YScN2 (Cmmm, orthorhombic), lattice parameters set to ScInN2 values by PBEsol => density of states within about 0.4 eV of the Fermi level 0.057 states/eV per atom
D022 Al3Nb by PBEsol => density of states within about 0.4 eV of the Fermi level 0.179 states/eV per atom
Mo2WZrSi8 (P4/mmm, tetragonal) by MS0 => density of states within about 0.4 eV of the Fermi level 0.203 states/eV per atom
WGe5C6 (C222, orthorhombic) by AM05 => density of states within about 0.4 eV of the Fermi level 0.323 states/eV per atom
MoHfGe (Pnma, orthorhombic), (100) plane strained biaxially by +1.5% by PBEsol => density of states within about 0.4 eV of the Fermi level 0.477 states/eV per atom, energy relative to the unstrained cell 7.346 meV/atom, mean in-plane stress, positive in tension 4.604 GPa
MoWSi4C6 (P3m1, trigonal) by HSE06 => density of states within about 0.4 eV of the Fermi level 0.204 states/eV per atom
Nb2TaSi3C6 (P3m1, trigonal) by MS2 => density of states within about 0.4 eV of the Fermi level 0.307 states/eV per atom
Zn3Rh6NbHf2 (Immm, orthorhombic), under uniaxial strain of -0.75% in the [010] direction by r2SCAN => density of states within about 0.4 eV of the Fermi level 0.417 states/eV per atom, energy relative to the unstrained cell 0.216 meV/atom, uniaxial stress, positive in tension -0.753 GPa
Sc6As2PSe3 (C2/m), +2.4% uniaxial strain along [100] by OFR2 => density of states within about 0.4 eV of the Fermi level 0.409 states/eV per atom, energy relative to the unstrained cell 4.976 meV/atom, uniaxial stress, positive in tension 3.481 GPa
CrWO4 (Immm, orthorhombic) by optB88-vdW (remark: doubtful: the cell's symmetry or starting geometry may have kept it from a lower structure) => density of states within about 0.4 eV of the Fermi level 0.295 states/eV per atom
Bi3Sn2Au (Cc, monoclinic) by r2SCAN+rVV10 => density of states within about 0.4 eV of the Fermi level 0.217 states/eV per atom
GaAlRu2 (P4/mmm, tetragonal) by LDA => density of states within about 0.4 eV of the Fermi level 0.770 states/eV per atom, energy of mixing from RuAl and RuGa in the Pm-3m structure -4.919 meV/atom
alpha-Ta2C by HISS => density of states within about 0.4 eV of the Fermi level 0.199 states/eV per atom
Ni3Pt6Nb2Sc (C2/m, monoclinic) by PBEsol => density of states within about 0.4 eV of the Fermi level 0.781 states/eV per atom, shear modulus (Hill average) 102.4 GPa, Young's modulus (Hill average) 269.3 GPa, highest zone-centre vibration of the computed cell 272.6 cm⁻¹, energy of mixing from ScPt2Ni and NbPt2Ni in the P4/mmm structure -59.49 meV/atom, Poisson's ratio (Hill average) 0.315
CoSi (Pnma, orthorhombic) by MS1 => density of states within about 0.4 eV of the Fermi level 0.432 states/eV per atom
Al3Au5AgZr3 (Imm2, orthorhombic) by optB88-vdW => density of states within about 0.4 eV of the Fermi level 0.373 states/eV per atom